Simulation summary

Crystal	Space group	Case	Theory	Remark	Result	measured
stannite Cu2ZnGeS4	I-42m	Ni substituting for Zn, 1 in 4	DFT-HSE06	-	calculated widest DOS gap near the Fermi level EF 1.080 eV; calculated E_LUMO − E_HOMO 0.000 eV; maximum local spin moment 1.223 Bohr magnetons	undoped Cu2ZnGeS4 (stannite, I-42m): band gap 2.25 eV (300 K, direct)
orthorhombic MnNiGe	Pnma, No. 62	neutral germanium antisite on the manganese site (GeMn), 24-atom supercell, elemental reference states	MACE-MPA-0 (machine-learned potential)	-	defect formation enthalpy ΔHf 1.60 eV	-
orthorhombic ordered SrSi0.25Ge0.75	Pmm2, No. 25	lead replacing germanium (PbGe) (site 3 of 3), site fraction 1/12	r2SCAN+SOC	doubtful: it includes the strain energy of another functional's geometry	substitution energy E_sub 0.23 eV	-
orthorhombic LiCaBi	Pnma, No. 62	(1 0 0)-oriented surface, slab thickness = 15.4 Å	rMS-RPBEl	-	electron affinity χ 2.65 eV	-
monoclinic LaY5Bi6	C2/m, No. 12	(0 1 0)-oriented surface, slab thickness = 20.0 Å	DFT-HSE06	doubtful: it includes the strain energy of another functional's geometry	surface energy per unit area 1.04 J/m^2	-
rhombohedral ScRh3Si7	R-3c, No. 167	zinc replacing silicon (ZnSi) (9-fold site), site fraction 1/28	DFT-r2SCAN	-	substitution energy E_sub 0.14 eV	-
MgCdZn4S2Se4	P1	-	DFT-r2SCAN	-	bulk modulus K 63 GPa	-
Ti10Si7	P-31m	As substituting for Si (12-fold site), 1 in 14	DFT-HSE06	-	substitution energy E_sub -0.72 eV	-
tetragonal CuZrP2	P4/nmm, No. 129	(1 0 0)-oriented surface, slab thickness = 7.1 Å	MS-B86bl	-	work function Φ 4.44 eV	-
hexagonal Ti6GaSi	P-6m2, No. 187	-	DFT (LDA)	-	density of states within about 0.4 eV of the Fermi energy 1.017 states/eV per atom	-
tetragonal HfNbN	P4/nmm, No. 129	-	DFT-r2SCAN	-	density of states within about 0.4 eV of the Fermi energy 0.471 states/eV per atom	-
BaIrGa2	R-3m	(11-20) surface, 8.6 Å film	DFT-PBEsol	-	work function Φ 3.37 eV	-
tetragonal Li4IrO4	I4/m, No. 87	(1 1 0)-oriented surface, slab thickness = 10.1 Å	DFT-PBEsol	not the ground state	electron affinity χ 3.93 eV	-
TaZn2Al5	C2/m	-	r2SCAN+SOC	-	E_f -0.09 eV/atom	-
monoclinic InGa2TeSe2	Cm, No. 8	isolated sheet, 2 ML	rVV10	-	me* 0.12 m_0	-
monoclinic Hg4Zn3Te7	Cm, No. 8	-	DFT-r2SCAN	-	cell length a 7.797 Å; unit-cell edge length b 4.502 Å; lattice parameter c 26.00 Å	-
Ga2Al3	R-3m	-	MGGAC	-	density of states within about 0.2 eV of the Fermi energy 0.343 states/eV per atom	-
tetragonal CuBS2	I-42d, No. 122	gallium replacing boron (GaB), site fraction 1/10	DFT-HSE06	doubtful: it includes the strain energy of another functional's geometry	substitution energy E_sub -0.59 eV	-
hexagonal SrAu4Zn6	P-6m2, No. 187	cadmium replacing gold (CdAu) (9-fold site), dopant: Cd, 12.5%	DFT-PBEsol	-	density of states within about 0.4 eV of the Fermi energy 0.368 states/eV per atom	-
YSc2Cu	Cmcm	-	vdW-DF2	-	density of states within about 0.4 eV of the Fermi energy 1.222 states/eV per atom	-
Sr2Sb2Te	-	(101) film, about 12 Å thick (on the ordered crystal's own axes)	DFT (LDA)	-	density of states within about 0.2 eV of the Fermi energy 0.121 states/eV per atom	-
rhombohedral MgYAu4Zn2	R-3m, No. 166	(11-20)-oriented surface, slab thickness = 4.5 Å	DFT-r2SCAN	-	surface energy per unit area 1.00 J/m^2	-
rhombohedral ordered Sn0.5Ge0.125Si0.375	R3m, No. 160	-	DFT-HSE06	-	density of states within about 0.4 eV of the Fermi energy 0.127 states/eV per atom	-
monoclinic UPb2TeO8	P21/c, No. 14	neutral oxygen vacancy (VO) (site 4 of 4), 24 atoms per supercell	r2SCAN+rVV10	-	calculated widest DOS gap near the Fermi level EF 1.617 eV; calculated E_LUMO − E_HOMO 1.617 eV	-
tetragonal TiW8	I4/mmm, No. 139	(1 1 0)-oriented surface, slab thickness = 20.1 Å	EAM (force field)	-	surface energy per unit area 2.65 J/m^2	-
rhombohedral Fe2Ni5	R-3m, No. 166	(11-20)-oriented surface, slab thickness = 4.9 Å	DFT-r2SCAN	-	surface energy per unit area 2.42 J/m^2	-
tetragonal ThOPo	P4/nmm, No. 129	-	HISS	-	calculated bandgap energy 1.45 eV	-
In2TeS	Cm	-	PET-OMAD-S+D3(BJ) (machine-learned potential)	-	GH 14.70 GPa; aggregate Young's modulus Y (VRH) 38.55 GPa; Poisson's ratio νH in the Hill approximation 0.311	-
tetragonal Ag3Al5	P-4m2, No. 115	zinc replacing silver (ZnAg) (next to 4 Ag and 8 Al), site fraction 1/12	DFT-r2SCAN	-	cell length a 4.033 Å; lattice parameter c 8.098 Å; average distance from the dopant site to its 12 nearest neighbors 2.840 Å; ΔV/V (per-atom volumes) -0.338 %	-
rhombohedral Na2ZrTeO6	R-3, No. 148	-	DFT-r2SCAN	-	E_onset (α = 10 μm⁻¹) 4.931 eV; reflectance (589 nm) 10.59 %; n(589 nm) 1.965; extinction coefficient at 589 nm 0.000; n(193 nm) 2.480; extinction coefficient at 193 nm 1.197	-
orthorhombic Fe5Sb3As	Imm2, No. 44	-	PET-OMat-S (machine-learned potential)	-	E_f 0.01 eV/atom	-
tetragonal GeP	I4mm	(110) surface, 7.5 Å film	DFT-PBEsol	-	surface energy per unit area 0.68 J/m^2	-